adsorbate-free β-Si3N4(10-10), C atom (bonded to 2 O and C, and to Si of the surface) of intact adsorbed acetic acid, adsorbate coverage of 0.76 per nm² / r2SCAN+rVV10 (remark: at best metastable, as a reacted form is lower; a bond of the surface opens) / minimum C–O bond length 1.40 Å / longest C–O bond length 1.50 Å / bond distance R(C–C) 1.50 Å / C–Si(surf) bond length 1.94 Å / height above the topmost non-hydrogen atom of the adsorbate-free surface 2.2 Å